With DFT (r2SCAN), we obtain for RuCoAl$_{2}$ (Fm$\bar{3}$m, No. 225) a resistivity at 300 K of 3 μΩ cm. Calculations on V4SiC2S (P-6m2) (on the lattice of Ti4SiC2S) with DFT-PBEsol yield a resistivity at 300 K of 50 μΩ cm. Calculations on Li$_{2}$AuSi (F$\bar{4}$3m, No. 216) (same cell size and shape as Li$_{2}$AuGe) with DFT-PBEsol yield a resistivity at 300 K of 13 μΩ cm. With DFT (r2SCAN), we obtain for HfCoP (P$\bar{6}$2m, No. 189) (remark: doubtful) a resistivity at 300 K of 162 μΩ cm. With DFT-PBEsol, we obtain for Hf$_{2}$Te (I4/mmm, No. 139) (same cell size and shape as Ti$_{2}$Te) a resistivity at 300 K of 17 μΩ cm. Calculations on LaGa$_{6}$Zn (P4/mmm, No. 123) with DFT (r2SCAN) yield a resistivity at 300 K of 17 μΩ cm. Calculations on BaSrMg (F-43m) (on the lattice of BaSrIn) with DFT-PBEsol (remark: doubtful: two programs disagree under PBEsol) yield a resistivity at 300 K of 84 μΩ cm. Calculations on W$_{2}$NbB$_{2}$ (P4/mbm, No. 127) with DFT (r2SCAN) yield a resistivity at 300 K of 29 μΩ cm. With DFT (r2SCAN), we obtain for TiAg2In4 (P4/mmm) a resistivity at 300 K of 24 μΩ cm. With DFT (r2SCAN), we obtain for V$_{6}$IrCo (Pm$\bar{3}$, No. 200) a resistivity at 300 K of 24 μΩ cm. Calculations on Sc$_{2}$WMo (P4mm, No. 99) with DFT-PBEsol yield a resistivity at 300 K of 17 μΩ cm. With DFT-PBEsol, we obtain for MgNb2Si2 (P4/mbm) (on the lattice of MgMo2Si2) a resistivity at 300 K of 28 μΩ cm. With DFT (r2SCAN), we obtain for Ti$_{2}$Ga (Immm, No. 71) a resistivity at 300 K of 29 μΩ cm. With DFT (r2SCAN), we obtain for LiHf$_{4}$InC$_{2}$ (P$\bar{6}$m2, No. 187) a resistivity at 300 K of 28 μΩ cm. Calculations on NiAgIn (F$\bar{4}$3m, No. 216) with DFT (r2SCAN) yield a resistivity at 300 K of 6 μΩ cm. With DFT-PBEsol, we obtain for trigonal BaSi$_{2}$ (P$\bar{3}$m1, No. 164) a resistivity at 300 K of 27 μΩ cm.